First-principles data

Q: What does DFT-r2SCAN give for Ag6Al (C2/m)?
A: The ΔH_f is -0.02 eV atom⁻¹.